Compound & Space group & Case & Theory & Remark & Si–P–Si bond angle [degrees] \\
\hline
α-quartz SiO2 & P3221 & P on O's site, charge +1, C1 symmetry, atom: the defect's P, with 2 Si as neighbours & r²SCAN & the ground state's spin is unsure & 122 \\